First-principles data

Iridium on the niobium site (6-fold site) in Dion–Jacobson phase CsSr$_{2}$Nb$_{3}$O$_{10}$ (1 in 6) was studied in DFT-HSE06 (remark: doubtful), where its computed largest E$_{g}$ near the Fermi energy equals 1.327 eV.
Within DFT-HSE06, a neutral Ga-on-Sb antisite in In3Ga2P4Sb (space group P1) (40-atom cell) is found to have a computed largest E$_{g}$ near the Fermi energy of 0.362 eV.
Cs$_{2}$NbSeCl$_{5}$ (space group I4mm) was studied in DD-RSH-CAM, where its computed largest E$_{g}$ near the Fermi energy equals 4.088 eV and its computed HOMO-LUMO gap equals 4.088 eV.
Neutral hydrogen at an interstitial site in CdZn$_{5}$S$_{6}$ (space group R3) (24-atom cell) was studied in DFT-r2SCAN, where its computed largest E$_{g}$ near the Fermi energy equals 1.315 eV and its computed HOMO-LUMO gap equals 0.666 eV.